1. cubic Ca$_{6}$GeO$_{8}$ in Fm$\bar{3}$m, neutral Li at an interstitial site, periodic cell with 30 atoms: AM05 (remark: doubtful: the run may have ended in a false, metastable or unconverged electronic or spin state) calculated widest gap near the Fermi level 2.000 eV
2. L12 Fe$_{3}$Ge, Ag substituting for Ge, doped with 25% silver: PBEsol density of states within about 0.4 eV of the Fermi level 0.693 states/eV per atom, spin polarisation near the Fermi level -31.13 %, net spin moment of the cell 27.32 μB, largest spin moment on one atom 2.327 μB
3. orthorhombic bismuth metasilicate in Cmc2$_{1}$: LDA calculated widest gap near the Fermi level 2.743 eV, calculated gap between filled and empty levels 2.743 eV
4. trigonal Co$_{19}$Fe$_{2}$Pd$_{9}$ in P31m, closely spaced dopants: EAM (force field) interaction energy of the pair (negative for attraction) 0.021 eV
5. Nb4SnC2P in P-6m2: r²SCAN lattice constant a 3.279 Å, lattice constant c 12.72 Å
6. tetragonal AgBaIn$_{6}$ in P4/mmm, Pd substituting for Ag, 1 out of 4: MACE-MPA-0 (machine-learned potential) substitution energy -1.09 eV
7. ThPt2 in I4/mmm: PET-MAD-S 1.6 (machine-learned potential) volume 21.1 Å³ per atom
8. monoclinic Ba$_{2}$Cu$_{4}$Zn$_{5}$(100) surface in C2/m, 10.2 Å thick layer: HSE06 work function 2.38 eV
9. orthorhombic CoFeNi$_{3}$(001) surface in Cmcm, 5.2 Å thick layer: HISS calculated band gap 0.00 eV
10. kesterite-type Cu$_{2}$GeTe$_{4}$Zn, Zr substituting for Cu (site 2 of 2), 1 out of 8: LDA (remark: doubtful: it includes the strain energy of another functional's geometry) substitution energy 0.21 eV
11. monoclinic Co$_{2}$Ni$_{2}$Ru$_{3}$ in Cm: r²SCAN (remark: doubtful: it includes the strain energy of another functional's geometry) formation energy 0.21 eV per atom
12. rhombohedral Co$_{2}$Sb$_{3}$(10$\bar{1}$1) surface in R$\bar{3}$c, 5.2 Å thick layer: HSE06 calculated band gap 0.00 eV
13. 4Hb-tantalum disulphide in P6$_{3}$/mmc, Sn substituting for Ta (site 2 of 2), 1 out of 12: rVV10 density of states within about 0.4 eV of the Fermi level 0.534 states/eV per atom
14. monoclinic AgCuO$_{2}$(010) surface in P2$_{1}$/c, 6.5 Å thick layer: HSE06 calculated band gap 0.48 eV
15. monoclinic AlO$_{6}$Sc$_{3}$ in C2/m, Ti substituting for Sc (5-fold site), 1 out of 12: optPBE-vdW (remark: doubtful: it includes the strain energy of another functional's geometry) substitution energy 2.06 eV
16. Ba2AgB2S6 in C2/m: r²SCAN+D3(BJ) formation energy -1.26 eV per atom
17. orthorhombic Ag$_{2}$BiIn$_{3}$ in Fmm2, neutral missing Bi atom, 36-atom supercell, referenced to the pure elements: r²SCAN formation energy 0.23 eV
18. InGa5PAs5 in Pm, neutral Ga vacancy (site 2 of 5), 24-atom cell: r²SCAN mean outward shift of the defect site's first shell of neighbours -0.121 Å, largest shift of a host atom 0.209 Å
19. Ba2SbSnP in P21/m, (100) surface, 7.4 Å film: GW (G₀W₀@r²SCAN) calculated smallest direct gap 1.581 eV
20. orthorhombic CuS$_{2}$Sr in Cmcm: TM density of states within about 0.2 eV of the Fermi level 0.148 states/eV per atom
21. tetragonal N$_{4}$NbTi$_{4}$ in I4/m: HSE06 density of states within about 0.2 eV of the Fermi level 0.333 states/eV per atom
22. D03 AlCu$_{3}$, Pd substituting for Al, 1 out of 8: PBEsol density of states within about 0.4 eV of the Fermi level 0.272 states/eV per atom
23. monoclinic AlAuTiZn in P2/m: vdW-DF-cx density of states within about 0.4 eV of the Fermi level 0.612 states/eV per atom
24. tetragonal ordered Mg$_{0.25}$Hg$_{0.25}$Zn$_{0.5}$Te in I$\bar{4}$, Ga substituting for Zn (site 1 of 2), 1 out of 8: r²SCAN+rVV10 (remark: doubtful) substitution energy 0.99 eV
25. delafossite YCuO2 in R-3m, As substituting for O, 1 in 14: r²SCAN net spin moment of the cell 1 μB, largest spin moment on one atom 0.217 μB
26. Au3In5Sb in Imm2, (100) surface, 9.3 Å film: GAM (remark: doubtful: it includes the strain energy of another functional's geometry) surface energy 0.20 J/m²
27. AgCuZn2 in I-4m2, (100) surface, 7.4 Å film: PBEsol density of states within about 0.2 eV of the Fermi level 0.304 states/eV per atom
28. triclinic ordered ZnAs$_{1.25}$P$_{0.75}$ in P1: GW (G₀W₀@r²SCAN) calculated band gap 1.94 eV
29. HfFeCoGa in F-43m, Ge substituting for Ga, 1 in 8: HSE06 substitution energy 0.79 eV
30. In2Ga2P3Sb in Cm: r²SCAN volume 25.1 Å³ per atom
31. trigonal Br$_{4}$Sb$_{4}$Se$_{3}$Te in P3m1: MACE-MPA-0+D3(BJ) (machine-learned potential) volume 31.5 Å³ per atom
32. monoclinic Nb$_{2}$Se$_{9}$ in C2/c, neutral missing Se atom (site 5 of 5), periodic cell with 44 atoms: optB88-vdW calculated widest gap near the Fermi level 0.621 eV, calculated gap between filled and empty levels 0.621 eV